polar orthorhombic (Pca21) HfO2 with Sc on 12.5% of the cation sites and Mo on 6.25% of the cation sites, stress-free, one quasi-random Hf26Sc4Mo2O64 cell, uniform polarization reversal through the tetragonal structure
functional: DFT (LDA)
remark: the same calculation in r2SCAN+rVV10 missed its lab check; the tetragonal structure is distorted; real films switch at far lower fields
theoretical intrinsic coercivity from the steepest slope of the polarization-reversal path, forward: 15.9 MV/cm
theoretical intrinsic coercivity from the steepest slope of the polarization-reversal path, backward: 14.1 MV/cm

Zn-Zr co-doped wurtzite AlN with 8.33% Zn and 8.33% Zr on the cation sites, uniform switching path through layered-hexagonal, (0001) film, ε_biax = +2%, one quasirandom Al40Zn4Zr4N48 cell
functional: DFT (r2SCAN)
remark: the same calculation in r2SCAN+rVV10 missed its lab check; real films switch at far lower fields
theoretical intrinsic coercivity from the steepest slope of the polarization-reversal path, forward: 23.4 MV/cm
theoretical intrinsic coercivity from the steepest slope of the polarization-reversal path, backward: 23.8 MV/cm

polar Pca2₁ HfO2 with cation-site Y and anion-site H fractions of 6.25% and 3.12% respectively, at zero stress, one Hf30Y2O62H2 SQS realization, spatially uniform switching, roles of polar and spacer layers exchanged
functional: DFT (r2SCAN)
remark: the same calculation in r2SCAN+rVV10 missed its lab check; another path to the same state is lower; real films switch at far lower fields
theoretical intrinsic coercivity from the steepest slope of the polarization-reversal path, forward: 14.3 MV/cm
theoretical intrinsic coercivity from the steepest slope of the polarization-reversal path, backward: 11.1 MV/cm

polar o-HfO2 with 12.5% of the cations replaced by Y and 3.12% of the O sites left vacant as compensation, film orientation (111), biaxial strain +2%, one Hf28Y4O62 SQS, switching path: uniform, polar ↔ spacer layer swap
functional: DFT (r2SCAN)
remark: the same calculation in r2SCAN+rVV10 missed its lab check; real films switch at far lower fields
theoretical intrinsic coercivity from the steepest slope of the polarization-reversal path, forward: 4.4 MV/cm
theoretical intrinsic coercivity from the steepest slope of the polarization-reversal path, backward: 1.6 MV/cm

polar o-ZrO2 with 6.25% of the cations replaced by Er and 1.56% of the O sites left vacant as compensation, (001) film, -2% biaxial strain, Zr30Er2O63 SQS cell, homogeneous polarization switching via Pbcm with O crossing the cation planes
functional: DFT (LDA)
remark: the same calculation in r2SCAN+rVV10 missed its lab check; real films switch at far lower fields
theoretical intrinsic coercivity from the steepest slope of the polarization-reversal path, forward: 18.5 MV/cm
theoretical intrinsic coercivity from the steepest slope of the polarization-reversal path, backward: 17.4 MV/cm

Sn-substituted Pca2₁ ZrO2, 6.25% of cation sites, film orientation (001), biaxial strain -2%, one Zr30Sn2O64 SQS, switching path: uniform, polar ↔ spacer layer swap
functional: r2SCAN+rVV10
remark: this method missed its lab check; real films switch at far lower fields
theoretical intrinsic coercivity from the steepest slope of the polarization-reversal path, forward: 11.7 MV/cm
theoretical intrinsic coercivity from the steepest slope of the polarization-reversal path, backward: 11.7 MV/cm

polar o-ZrO2 with 6.25% of the cations replaced by In and 1.56% of the O sites left vacant as compensation, film orientation (111), biaxial strain -2%, one Zr30In2O63 SQS, switching path: uniform, polar ↔ spacer layer swap
functional: r2SCAN+rVV10
remark: this method missed its lab check; real films switch at far lower fields
theoretical intrinsic coercivity from the steepest slope of the polarization-reversal path, forward: 7.4 MV/cm
theoretical intrinsic coercivity from the steepest slope of the polarization-reversal path, backward: 5.4 MV/cm

polar orthorhombic (Pca21) Hf0.5Zr0.5O2 with Ge on 6.25% of the cation sites and Ce on 6.25% of the cation sites, stress-free, one quasi-random Hf14Zr14Ge2Ce2O64 cell, uniform polarization reversal with the polar and spacer layers swapping roles
functional: DFT (r2SCAN)
remark: the same calculation in r2SCAN+rVV10 missed its lab check; another path to the same state is lower; real films switch at far lower fields
theoretical intrinsic coercivity from the steepest slope of the polarization-reversal path, forward: 6.9 MV/cm
theoretical intrinsic coercivity from the steepest slope of the polarization-reversal path, backward: 9.2 MV/cm